{"formula": "ordered Cd0.5Hg0.5Te", "sg": "P3m1", "xc": "GGA-PBEsol", "unit cell dimension a [Å]": 4.603, "length of lattice vector c [Å]": 7.542, "ρ [g/cm^3]": 6.817, "average nearest-neighbour interatomic distance [Å]": 2.820, "avg. distance from Cd to its 4 NNs [Å]": 2.819}
{"formula": "TaS2", "case": "nanosheet, bilayer, 180° twist, S above a hollow site", "xc": "PBE+D3(BJ)", "unit cell dimension a [Å]": 3.305, "average nearest-neighbour interatomic distance [Å]": 2.468, "thickness excluding van der Waals radii [Å]": 9.024, "spacing d between monolayer centers in the bilayer [Å]": 5.884}
{"formula": "VSSe", "case": "nanosheet, 180°-twisted bilayer, Se-on-V stacking", "xc": "PBE+D3(BJ)", "unit cell dimension a [Å]": 3.223, "average nearest-neighbour interatomic distance [Å]": 2.386, "thickness excluding van der Waals radii [Å]": 9.004, "spacing d between monolayer centers in the bilayer [Å]": 5.941}
{"formula": "SnBiSbTe4", "case": "sheet, two layers, turned 180°, Te over Bi", "xc": "rVV10", "unit cell dimension a [Å]": 4.446, "average nearest-neighbour interatomic distance [Å]": 3.135, "thickness excluding van der Waals radii [Å]": 25.66, "spacing d between monolayer centers in the bilayer [Å]": 14.29}
{"formula": "PdCuSnBi", "sg": "P3m1", "xc": "r2SCAN meta-GGA", "unit cell dimension a [Å]": 4.228, "length of lattice vector c [Å]": 5.371, "ρ [g/cm^3]": 9.941, "average nearest-neighbour interatomic distance [Å]": 2.689, "avg. distance from Sn to its 6 NNs [Å]": 2.768}
{"formula": "BiSbTe3", "case": "nanosheet, 2L, θ = 0°, Te aligned over a deeper Te atom", "xc": "PBE+D3(BJ)", "unit cell dimension a [Å]": 4.308, "average nearest-neighbour interatomic distance [Å]": 3.057, "thickness excluding van der Waals radii [Å]": 17.51, "spacing d between monolayer centers in the bilayer [Å]": 10.05}
{"formula": "Cd3SSe2", "sg": "Imm2", "xc": "GGA-PBEsol", "unit cell dimension a [Å]": 4.245, "length of lattice vector b [Å]": 12.74, "length of lattice vector c [Å]": 5.998, "ρ [g/cm^3]": 5.397, "average nearest-neighbour interatomic distance [Å]": 2.564, "avg. distance from Se to its 4 NNs [Å]": 2.633}
{"formula": "Bi2Se2Te", "case": "nanosheet", "xc": "r2SCAN+D3(BJ)", "unit cell dimension a [Å]": 4.218, "average nearest-neighbour interatomic distance [Å]": 2.939, "thickness excluding van der Waals radii [Å]": 7.278}